{"formula": "Ca₂LaAl₉", "sg": "R3̄m", "case": "Sr_{La} defect, site fraction 1/4", "xc": "r2SCAN+SOC", "remark": "doubtful: it includes the strain energy of another functional's geometry", "substitution energy [eV]": 0.92}
{"formula": "AgCu₂AsSe₂S₂", "sg": "Fmm2", "xc": "LAK", "calculated band gap [eV]": 0.34}
{"formula": "ZrMo₂O₈", "sg": "C2/m", "xc": "HSEsol", "median optical transition energy [eV]": 7.729}
{"formula": "Y5SnTe4", "sg": "I4/m", "case": "neutral Y vacancy (next to 1 Sn and 5 Te), 30-atom cell", "xc": "r²SCAN", "density of states within about 0.4 eV of the Fermi energy [states/eV per atom]": 0.372}